Computed values

With PBE+D3(BJ), we obtain for AuHg₃SO (Pmm2, no. 25) a theoretical band-gap energy of 0.00 eV.